Calculated properties

Formula	Space group	Case	Functional	Result
2H-WS2	P63/mmc	+3% uniaxial strain along [11-20]	r²SCAN+D3(BJ)	energy difference ΔE with respect to the unstrained lattice 11.12 meV per atom; uniaxial stress σ (positive in tension) 6.487 GPa
BeZn3Te4	No. 215	biaxial ε∥ = +1.5%, (001) plane	BLYP+D3(BJ)-ATM	energy difference ΔE with respect to the unstrained lattice 2.549 meV per atom; mean in-plane stress (negative in compression) 1.012 GPa
monoclinic aluminum orthoniobate	-	biaxial ε∥ = -1%, (001) plane	DFT-LDA	energy difference ΔE with respect to the unstrained lattice 3.014 meV per atom; mean in-plane stress (negative in compression) -4.250 GPa
Hg5Se4Te	R3m	-2.4% uniaxial strain along [0001]	r2SCAN meta-GGA	energy difference ΔE with respect to the unstrained lattice 2.962 meV per atom; uniaxial stress σ (positive in tension) -1.265 GPa